DFT results

At the r2SCAN level, Y4RhSeS2 (P2/m) shows an E_f of -1.81 eV/atom. According to r2SCAN, MgZr2N (R3m) has an E_f of -0.96 eV/atom. According to r2SCAN+U, orthorhombic MoO6Sr2Ti (Pmmm, #47) has an E_f of -3.04 eV/atom. At the r2SCAN level, DyCr2Ge2 (I4/mmm) shows an E_f of -0.52 eV/atom. According to r2SCAN, hexagonal Fe3GaTa2 (P63/mmc, #194) has an E_f of -0.21 eV/atom. At the r2SCAN level, orthorhombic La2Pt3Zn (Fmmm, #69) shows an E_f of -1.05 eV/atom. At the r2SCAN level, tetragonal Al3LaPd (I4mm, #107) shows an E_f of -0.75 eV/atom. According to r2SCAN, hexagonal Al3Hf3Ni2Pd (P-62m, #189) has an E_f of -0.69 eV/atom.